| formula | symmetry | case | method | remark | result |
|---|---|---|---|---|---|
| Fe2PtPd | P4/mmm | -3% biaxial strain in the (100) plane | EAM (force field) | - | energy relative to the unstrained cell 14.01 meV/atom; mean in-plane stress, positive in tension -6.041 GPa |
| ordered Ga0.25Sc0.75N | Pm | - | PBE | - | density 4.133 g/cm³; mean distance to the nearest neighbour 2.080 Å; lattice constant a 4.544 Å; lattice constant b 3.622 Å; lattice constant c 6.363 Å; β of the conventional cell 90.02 ° |
| Sr2HfNbO6 | I4/m | -2.25% biaxial strain in the (100) plane, other dimensions held | r2SCAN | - | mean distance to the nearest neighbour 2.118 Å; shortest distance from Hf to its first shell of neighbours 2.021 Å; longest distance from Hf to its first shell of neighbours 2.048 Å |
| ScGeSbTe4 | R3m | - | optB88-vdW | doubtful | density of states within about 0.2 eV of the Fermi level 0.078 states/eV per atom |
| ordered NbAs0.25P0.75 | C2 | +4.5% shear strain between [001] and [010] | PBEsol | doubtful | density of states within about 0.2 eV of the Fermi level 0.119 states/eV per atom |
| orthorhombic BiNiO3 | Pnma | +1% biaxial strain in the (001) plane | LDA | - | density of states within about 0.4 eV of the Fermi level 0.475 states/eV per atom; energy relative to the unstrained cell 1.346 meV/atom; mean in-plane stress, positive in tension 2.111 GPa |
| InBNP | P3m1 | -0.8% biaxial strain in the (0001) plane | HSE06 | - | calculated smallest direct gap 0.688 eV |
| ordered Sn0.25Ge0.75O2 | Cmmm | - | PET-OMat-S (machine-learned potential) | - | volume 10.5 Å³/atom |